First-principles data

chalcopyrite lithium aluminum ditelluride by r2SCAN+rVV10 => V/N 29.8 Å^3/atom
ZrPdAu (space group Fdd2, #43) by r2SCAN+rVV10 => V/N 17.8 Å^3/atom
Hf₅Ge₃Si (space group P6₃/mcm, #193) by BEEF-vdW => V/N 18.4 Å^3/atom
CeThN₃H (space group P3m1, #156) by r2SCAN+rVV10 => V/N 13.6 Å^3/atom
CsIrSn (space group P4/nmm, #129) by DFT-PBE => V/N 34.4 Å^3/atom
W₂CO₂ (space group P6₃/mmc, #194) by DFT-r2SCAN => V/N 11.4 Å^3/atom
Ac₂Pd₂Hg (space group Cmmm, #65) by r2SCAN+rVV10 => V/N 26.7 Å^3/atom
BaPrNi2 (space group Pmmn), no spin by DFT-r2SCAN => V/N 27.8 Å^3/atom